* gaseous ReO2(NH2)⁻, doublet, anion of: amidodioxorhenium: ωB97X-D3(BJ) zero-point energy correction 0.811 eV, lowest harmonic wavenumber ν̃_min 114 cm^-1, highest harmonic frequency ω_max 3664 cm^-1